Simulation summary

Within hybrid DFT (HSE06), cesium substituting for barium (Cs_{Ba}) in barium iridium gallium nitride Ba2IrGaN (space group P4/mmm) (substituted fraction x = 1/12) (remark: doubtful: it includes the strain energy of another functional's geometry) is found to have a substitutional energy of 1.9 eV.